Calculated properties

cyclic CCH(O)CHCHCH adsorbed on the Cu(111) surface by rev-vdW-DF2 => shortest O–Cu bond length between adsorbate and surface 1.99 Å, shortest C–Cu bond length between adsorbate and surface 1.95 Å, O–C bond length in the adsorbate 1.42 Å, maximum C-C bond length within the adsorbate 1.54 Å